Calculated properties

DFT (r2SCAN) predicts that a phosphorus substitutional on oxygen in periclase (MgO) (total magnetic moment 1 μB for q = 0 and 0 μB for q = -1) (remark: this method missed its lab check) has an acceptor level (0/-) above Ev of 2.49 eV and an acceptor level (0/-) below Ec of 3.20 eV.

G0W0 from r2SCAN + r2SCAN relaxation energies gives C on N's site in YAl3N4 (space group Cm) (an ordered alloy, on the 2a site with 2 Al + 2 Y neighbours at a mean 1.99 Å) (remark: the host's gap may be too narrow; not converged with the cell's size; not checked against measurements) an acceptor level (0/-) above Ev of 2.30 eV.

DD-RSH-CAM gives the chlorine interstitial in bixbyite In2O3 (space group Ia-3, No. 206) (remark: a lower state may be missing; the host's gap may be too wide; this method missed its lab check) a transition level (3+/+) above Ev of 1.38 eV, a transition level (3+/+) below Ec of 2.30 eV, a transition level (+/-) above Ev of 2.51 eV and a transition level (+/-) below Ec of 1.17 eV.

hybrid DFT (HSE06) gives substitutional cerium in C (space group Fd-3m, No. 227) (remark: not converged with the cell's size; less sure for a partly filled d or f shell; the host's gap may be too narrow; not checked against measurements) a double donor level (2+/+) above Ev of 0.66 eV, a double donor level (2+/+) below Ec of 4.64 eV, a donor level (+/0) above Ev of 1.35 eV, a donor level (+/0) below Ec of 3.95 eV, an acceptor level (0/-) above Ev of 4.74 eV and an acceptor level (0/-) below Ec of 0.56 eV.

DFT (r2SCAN) predicts that interstitial O in a-InGaZnO4 at a reduced density of 5.53 g/cm³ (at a site where it rests at charge 0 as a peroxide ion, with O bonded to Ga at 1.86 Å, and O bonded to Zn at 2.12 Å, Zn at 2.14 Å, In at 2.22 Å) (remark: a learned potential made the glass; not checked against measurements, and a related check on crystals missed; one site in one model) has a transition level (0/2-) above Ev of 0.96 eV.

hybrid DFT (HSE06) gives nitrogen incorporated in place of oxygen in an amorphous In-Zn-O network (In-to-Zn ratio of 5 to 1) (fourfold O site in the pristine host, with Zn at 2.07 Å and In at 2.16, 2.19 and 2.33 Å) (remark: a learned potential made the glass; not checked against measurements, and a related check on crystals missed; one site in one model; includes a lasting rearrangement of the glass) a transition level (+/-) above Ev of 1.54 eV.

HSE06 + a hydrogenic model with r2SCAN's band mass gives interstitial Zn in α-SnO (space group P4/nmm) (remark: an unsure finite-size correction; a lower state may be missing; this method missed its lab check) a double donor level (2+/+) above Ev of 0.30 eV, a double donor level (2+/+) below Ec of 0.04 eV, a donor level (+/0) above Ev of 0.33 eV and a donor level (+/0) below Ec of 0.01 eV.

hybrid DFT (HSE06) predicts that a magnesium substitutional on yttrium in YAG (Y3Al5O12) (space group Ia-3d, No. 230) (remark: a charge may not be stable; the carriers may be the host's own; the host's gap may be too narrow; not checked against measurements) has a transition level (3+/+) above Ev of 0.01 eV, a transition level (3+/+) below Ec of 6.28 eV, a donor level (+/0) above Ev of 0.95 eV and a donor level (+/0) below Ec of 5.35 eV.

DD-RSH-CAM predicts that interstitial Mo in zinc-blende BP (space group F-43m) (remark: a lower state may be missing; less sure for a partly filled d or f shell; a charge may not be stable; this method missed its lab check) has a double donor level (2+/+) above Ev of 0.10 eV and a double donor level (2+/+) below Ec of 1.85 eV.

r2SCAN with HSE06 band edges gives the chromium interstitial in polar orthorhombic HfO2 (space group Pca21, No. 29) (remark: a lower state may be missing; less sure for a partly filled d or f shell; the host's gap may be too narrow) a donor level (+/0) above Ev of 4.76 eV and a donor level (+/0) below Ec of 1.32 eV.

r2SCAN+rVV10 gives palladium atom replacing sulfur in a free-standing 2H-WS2 monolayer (remark: such values missed their lab check) an acceptor level (0/-) above Ev of 2.13 eV, an acceptor level (0/-) below Ec of -0.15 eV and an absolute (0/-1) transition level (vacuum level = 0) of -3.82 eV.

hybrid DFT (HSE06) gives a complex of a nitrogen substitutional on oxygen and an aluminum substitutional on titanium in anatase TiO2 (lowest formation energy configuration for each q) (remark: the pair may not be bound; not checked against measurements) a transition level (+/2-) above Ev of 2.41 eV, a pressure dependence of the (+1/-2) level above EV, d(ET − EV)/dP of -20 meV/GPa and a d(EC − ET)/dp, +1/-2 level of 19 meV/GPa.

HSE06 on r2SCAN geometries gives an extra In atom in amorphous Al2O3 (mean over cells' lowest sites) (remark: not checked against measurements; a learned potential made the glass) a transition level (3+/+) above Ev of 2.60 eV and a donor level (+/0) above Ev of 4.56 eV.

G0W0 from r2SCAN + r2SCAN relaxation energies predicts that Ti on Li's site in ferroelectric LiNbO3 (space group R3c) (remark: less sure for a partly filled d or f shell; the host's gap is unsure; not converged with the cell's size; not checked against measurements) has a triple donor level (3+/2+) above Ev of 4.12 eV.

r2SCAN with HSE06 band edges gives the ruthenium interstitial in Pb2ZrTiO6 (space group R3m, No. 160) (remark: a lower state may be missing; less sure for a partly filled d or f shell; the host's gap is unsure) a transition level (4+/2+) above Ev of 1.33 eV, a transition level (4+/2+) below Ec of 2.55 eV, a double donor level (2+/+) above Ev of 2.16 eV, a double donor level (2+/+) below Ec of 1.71 eV, a donor level (+/0) above Ev of 2.59 eV and a donor level (+/0) below Ec of 1.29 eV.

hybrid DFT (HSE06) predicts that an yttrium substitutional on hafnium in HfSiO4 (space group I41/amd, No. 141) (lowest formation energy configuration for each q) (remark: not checked against measurements) has an acceptor level (0/-) above Ev of 0.31 eV, a pressure dependence of the (0/-1) level above EV, d(ET − EV)/dP of -5 meV/GPa and a d(EC − ET)/dp, 0/-1 level of 30 meV/GPa.

HSEsol gives a complex of the copper interstitial and a carbon substitutional on silicon in quartz (SiO2) (space group P3221, No. 154) (lowest formation energy configuration for each q) (remark: not checked against measurements) a double donor level (2+/+) above Ev of 1.84 eV, a pressure dependence of the (+2/+1) level above EV, d(ET − EV)/dP of -88 meV/GPa and a d(EC − ET)/dp, +2/+1 level of 192 meV/GPa.

hybrid DFT (HSE06) predicts that the oxygen self-interstitial in sapphire (Al2O3) (lowest formation energy configuration for each q) (remark: not checked against measurements) has a donor level (+/0) above Ev of 1.22 eV, a pressure dependence of the (+1/0) level above EV, d(ET − EV)/dP of -15 meV/GPa and a d(EC − ET)/dp, +1/0 level of 66 meV/GPa.

rev-vdW-DF2 predicts that substitutional Cl on one S site with an adjacent S vacancy on the opposite side of free-standing monolayer 2H-MoS2 (remark: such values missed their lab check) has a donor level (+/0) above Ev of 0.63 eV, a donor level (+/0) below Ec of 1.09 eV, an absolute (+1/0) transition level (vacuum level = 0) of -5.53 eV, an acceptor level (0/-) above Ev of 1.67 eV, an acceptor level (0/-) below Ec of 0.06 eV and an absolute (0/-1) transition level (vacuum level = 0) of -4.49 eV.

hybrid DFT (HSE06) predicts that a zinc substitutional on aluminum in wurtzite AlN (space group P63mc, No. 186) (total magnetic moment 2 μB for q = +1 and 1 μB for q = 0) has a donor level (+/0) above Ev of 0.13 eV and a donor level (+/0) below Ec of 5.47 eV.

r2SCAN+rVV10 + SOC predicts that intralayer H interstitial in free-standing monolayer 1T-PtSe2 (remark: such values missed their lab check) has an acceptor level (0/-) above Ev of 0.97 eV, an acceptor level (0/-) below Ec of 0.43 eV and an absolute (0/-1) transition level (vacuum level = 0) of -4.78 eV.

r2SCAN with HSE06 band edges predicts that an arsenic substitutional on oxygen in ferroelectric orthorhombic ZrO2 (at the 4a Wyckoff position with 3 Zr + 1 O neighbours, average distance 2.23 Å) (remark: a charge may not be stable; the host's gap may be too narrow; this method missed its lab check) has a donor level (+/0) above Ev of 3.14 eV, a donor level (+/0) below Ec of 2.36 eV, an acceptor level (0/-) above Ev of 3.24 eV and an acceptor level (0/-) below Ec of 2.26 eV.

DD-RSH-CAM gives a germanium substitutional on phosphorus in zinc-blende AlP (space group F-43m, No. 216) (remark: this method missed its lab check) a donor level (+/0) above Ev of 0.47 eV, a donor level (+/0) below Ec of 2.02 eV, an acceptor level (0/-) above Ev of 1.01 eV and an acceptor level (0/-) below Ec of 1.48 eV.

G0W0 from r2SCAN + r2SCAN relaxation energies gives the titanium interstitial in ordered In0.125Al0.875N (space group Cm, No. 8) (chemically ordered alloy) (remark: a lower state may be missing; less sure for a partly filled d or f shell; an unsure finite-size correction; the host's gap may be too narrow; not converged with the cell's size; not checked against measurements) a transition level (4+/3+) above Ev of 1.06 eV.

r2SCAN+rVV10 + SOC gives Ge on Se's site in free-standing monolayer 2H-WSe2 (remark: such values missed their lab check) a double acceptor level (-/2-) above Ev of 1.71 eV, a double acceptor level (-/2-) below Ec of -0.30 eV and an absolute (-1/-2) transition level (vacuum level = 0) of -3.38 eV.

DFT (r2SCAN) predicts that a selenium substitutional on oxygen in monoclinic Ga2O3 (lowest formation energy configuration for each q) (remark: not checked against measurements) has a transition level (2+/0) above Ev of 0.81 eV, a pressure dependence of the (+2/0) level above EV, d(ET − EV)/dP of 7 meV/GPa and a d(EC − ET)/dp, +2/0 level of 38 meV/GPa.

hybrid DFT (HSE06) gives a complex of the fluorine interstitial and an oxygen substitutional on carbon in 4H-SiC (lowest formation energy configuration for each q) (remark: not checked against measurements) a donor level (+/0) above Ev of 2.82 eV, a pressure dependence of the (+1/0) level above EV, d(ET − EV)/dP of 7 meV/GPa and a d(EC − ET)/dp, +1/0 level of -5 meV/GPa.

DD-r2SCAN predicts that a complex of a nitrogen-site vacancy and a carbon substitutional on boron in BN (space group F-43m, No. 216) (lowest formation energy configuration for each q) (remark: the pair may not be bound; not checked against measurements) has a double donor level (2+/+) above Ev of 2.89 eV, a pressure dependence of the (+2/+1) level above EV, d(ET − EV)/dP of -9 meV/GPa and a d(EC − ET)/dp, +2/+1 level of 13 meV/GPa.

DD-r2SCAN gives a gold substitutional on gallium in wurtzite GaN (space group P63mc, No. 186) (total magnetic moment 3 μB for q = +1 and 2 μB for q = 0) a donor level (+/0) above Ev of 1.08 eV and a donor level (+/0) below Ec of 2.61 eV.

DD-r2SCAN predicts that substitutional iridium in alpha-Ge (total magnetic moment 1 μB for q = 0 and 0 μB for q = -1) (remark: the spin is unsure) has an acceptor level (0/-) above Ev of 0.51 eV and an acceptor level (0/-) below Ec of 0.20 eV.

r2SCAN with HSE06 band edges gives the tantalum interstitial in rhombohedral AlF3 (remark: a lower state may be missing; spin-orbit coupling matters here, and is left out; less sure for a partly filled d or f shell; an unsure finite-size correction; the host's gap may be too narrow) a transition level (5+/4+) above Ev of 2.49 eV, a transition level (5+/4+) below Ec of 8.02 eV, a transition level (4+/3+) above Ev of 3.17 eV, a transition level (4+/3+) below Ec of 7.34 eV, a triple donor level (3+/2+) above Ev of 4.82 eV and a triple donor level (3+/2+) below Ec of 5.70 eV.

rev-vdW-DF2 gives germanium atom replacing molybdenum in a free-standing 2H-MoTe2 monolayer (remark: such values missed their lab check) a donor level (+/0) above Ev of -0.08 eV, a donor level (+/0) below Ec of 1.19 eV, an absolute (+1/0) transition level (vacuum level = 0) of -5.16 eV, an acceptor level (0/-) above Ev of 0.62 eV, an acceptor level (0/-) below Ec of 0.49 eV and an absolute (0/-1) transition level (vacuum level = 0) of -4.46 eV.